Simulation summary

The band of the Si-H stretch of SiH bonded to three Si (one mode per cell) at the reacting site after the step Ge2H6(g) → Ge2H5* + H* (at the two atoms of one dimer (bare Si and bare Si)) on otherwise H-passivated Si(001)-(2×1) surface (cell area 2.4 nm²) was studied in DFT-PBEsol (remark: not checked against measurements; the product may have lower forms; rough, from few k-points), where its I<sub>IR</sub> per cell (in-plane, x + y) equals 7.1 km/mol.

Within rev-vdW-DF2, the band of the Mo-O stretch of O bonded to C and three Mo (the higher in wavenumber of 2 such; one mode per cell) at the reacting site before the step OMe* + H* → MeOH (earlier: MeOH dissociates at a bond to H) on bare Mo(110) (1.1 nm² cell) is found to have a mean bond distance of the stretching bonds of 2.131 angstrom.

the reaction of [VO<sub>2</sub>(OH)<sub>2</sub>]⁻ with C<sub>6</sub>H<sub>8</sub>O<sub>7</sub> in water to give [VO(C<sub>6</sub>H<sub>5</sub>O<sub>7</sub>)(OH)(H<sub>2</sub>O)]⁻ and H<sub>2</sub>O (ligand, in any protonation state: citrate) was studied in LC-ωPBE-D3(BJ)/SMD//B3LYP-D4 with no outer waters (remark: not checked against measurements, and ωB97M-V/SMD's mean absolute error on binding constants is 9.3 log units), where its logarithmic equilibrium constant log K at 25 °C equals 3.7.

Within DD-PBE0 on HSE06 geometries, Al on Si's site next to Ti on Hf's site in HfSiO4 [I41/amd] (charge +2, spin 3/2, about C1 symmetry, nucleus: Al with 4 O at 1.69 to 1.81 Å, part of the defect, 1.81 Å from the atom with the most spin) (remark: the isotropic part lacks core polarization) is found to have a ²⁷Al Fermi contact coupling A<sub>iso</sub> of -14.3 MHz and a ²⁷Al anisotropic hyperfine constant b (A∥ = a + 2b) of -0.45 MHz.

Within optB86b-vdW on r2SCAN geometries, palladium diffusing by the vacancy mechanism in trigonal W<sub>2</sub>C (tungsten hemicarbide) [P-31m, trigonal] (substitutional on the W site, paired with V_W) (remark: not checked against measurements) is found to have a binding energy of the solute–vacancy pair (positive values mean binding) of 0.27 eV.

the gas-phase dissociative ionization e⁻ + PMe2(NEtMe) → PMe(NEtMe)⁺ + CH3 + 2 e⁻ was studied in ωB97M-V//ωB97X-D3(BJ) (remark: not checked against measurements), where its 0 K thermochemical threshold energy equals 9.04 eV.

Rhodium substituting for gallium in α-gallium mononitride (charge state -1, total spin 3/2, approximate point group C3v) was studied in DFT-HSE06, where its summed spin population Σρ(Ga) equals 0.12 electrons, its summed spin population Σρ(N) equals 0.76 electrons and its summed spin population Σρ(Rh) equals 2.12 electrons.

polar orthorhombic (Pca21) ZrO<sub>2</sub> with Y on 6.25% of the cation sites and H on 3.12% of the anion sites (σ = 0, single SQS configuration, Zr<sub>30</sub>Y<sub>2</sub>O<sub>62</sub>H<sub>2</sub>) was studied in DFT (LDA) (remark: not checked against measurements), where its a equals 5.218 angstrom, its unit-cell dimension along the b axis equals 5.029 angstrom and its lattice parameter c equals 5.051 angstrom.

Within r2SCAN ΔSCF, Al on In's site next to W on In's site in bixbyite In2O3 [Ia-3] (charge +3, on the In site with 6 O at 2.13 to 2.23 Å, atom: Al with 5 O at 1.82 to 2.00 Å, part of the defect) (remark: such values missed their lab check, which had only other elements) is found to have an Al 2p binding energy minus that of aluminum substituting for indium in charge state 0 of 0.97 eV, an initial-state contribution to the Al 2p core-level shift relative to substitutional Al on the In site in charge state 0 of 0.95 eV and a final-state relaxation contribution to the Al 2p BE shift (reference: Al on the In sublattice at charge 0) of 0.02 eV.

A surface O atom (bonded to 2 Ti, and to Si of the adsorbate; 0.1 Å above the adsorbate-free surface's top heavy atom) beside reacted SiH2Cl2 (split into ClH2Si (on O and Ti) and Cl (on Ti)) on clean (101)-oriented anatase-type TiO<sub>2</sub> surface (surface concentration Γ = 0.86 nm⁻²) was studied in PBEsol ΔSCF on r2SCAN+rVV10 geometries (remark: its lab check passed, but had no case like this; other products may be lower), where its E<sub>B</sub>(O 1s) (adsorbate-free surface E<sub>vac</sub> = 0, calibrated to one experimental line) equals 536.67 eV and its ΔBE(O 1s) vs. the substrate peak equals 1.00 eV.

Within optB88-vdW//rev-vdW-DF2, CH<sub>2</sub> on O-precovered Ru(0001) (11.8 O/nm²) (surface cell area 1.02 nm²) (remark: the same calculation in rev-vdW-DF2 missed its lab check on clean surfaces) is found to have a formation energy with CH<sub>4</sub>(g) and H<sub>2</sub>(g) as reference states of 1.37 eV and an adsorption energy relative to that on the clean surface (positive = destabilized) of 0.86 eV.

Within HSE06 ΔSCF on r2SCAN+rVV10 geometries, an N atom (in C10H24N3W; bonded to C and W, and to Hf of the surface) of the adsorbed product of the step O-H* + W(NtBu)2(NMe2)2 → O-W(NtBu)2(NMe2)* + HNMe2 on hydroxylated monoclinic HfO<sub>2</sub>(-111) surface (2.3 terminal OH/nm², 2.3 bridging OH/nm²) (surface concentration Γ = 0.76 nm⁻²) (remark: not checked against measurements; the product may have lower forms) is found to have a core-level N 1s binding-energy shift (relative to N bonded to C and W in gaseous W(NtBu)2(NMe2)2) of -0.17 eV.